Simulation summary

| compound | space group | case | method | remark | binding energy of a single interstitial Ni atom [eV] |
|---|---|---|---|---|---|
| triclinic CuGe₁₂Si₁₆P₃ | P1 | interstitial Ni atom | r2SCAN | with the framework broken | -0.21 |
| tetragonal CeMn₂Ge₄O₁₂ | P4/nbm | interstitial Ni atom | r²SCAN+U | may include the filling of a band, with a doubt in its output | -0.45 |
| Fe2Pt | I41/amd | interstitial Ni | r2SCAN | with the framework broken | -1.70 |